Calculations on the (211) surface of YMnAl4 (F-43m) with DFT (r2SCAN) yield a specific surface energy of 1.11 J/m2.
With r2SCAN+U, we obtain for Co2VO5 (Pnnm, orthorhombic) a volume per atom of 12.8 Å³ per atom.
Calculations on ZnScNb2N5 (Cm, monoclinic) with DFT (r2SCAN) yield a net magnetization of 0.01 Bohr magnetons per atom.
Calculations on the (110) surface plane of chalcopyrite ZnGeAs2 with r2SCAN+rVV10 yield an ionization potential (IP) of 5.18 eV.